DFT results

- NdKSiSe4 (P21): r2SCAN+rVV10 mean Bader charge (K) 0.84 e, mean Bader charge (Nd) 1.90 e, mean Bader charge (Si) 2.27 e, mean Bader charge (Se) -1.25 e
- MnYB4 (Pbam): r²SCAN mean Bader charge (Y) 1.76 e, mean Bader charge (Mn) 0.70 e, mean Bader charge (B) -0.61 e
- InZnGdSe3 (Cmcm): r2SCAN+rVV10 mean Bader charge (Gd) 1.83 e, mean Bader charge (Zn) 0.69 e, mean Bader charge (In) 0.68 e, mean Bader charge (Se) -1.07 e
- C11H21O2P (P-1): r2SCAN+rVV10 mean Bader charge (C) -0.05 e, mean Bader charge (H) 0.02 e, mean Bader charge (P) 3.00 e, mean Bader charge (O) -1.38 e
- Ir2Ni5Co (Pbam): r²SCAN mean Bader charge (Co) 0.42 e, mean Bader charge (Ni) 0.16 e, mean Bader charge (Ir) -0.60 e
- SnMg2I6 (C2/m): r2SCAN+rVV10 mean Bader charge (Mg) 1.68 e, mean Bader charge (Sn) 0.96 e, mean Bader charge (I) -0.72 e
- AgPt4Ca2Si3 (P-4m2): r²SCAN mean Bader charge (Ca) 1.46 e, mean Bader charge (Pt) -1.41 e, mean Bader charge (Ag) -0.04 e, mean Bader charge (Si) 0.92 e
- Ni2La2Ge (C2/c): r²SCAN mean Bader charge (La) 1.24 e, mean Bader charge (Ni) -0.72 e, mean Bader charge (Ge) -1.03 e